Calculated properties

TeO$_2$ [No. 43] by DD-RSH-CAM with spin-orbit coupling → computed excess of the least direct gap over the band gap by DD-RSH-CAM 0.58 eV
Li$_2$MgH$_4$ [No. 139] by DD-RSH-CAM → computed excess of the least direct gap over the band gap by DD-RSH-CAM 0.29 eV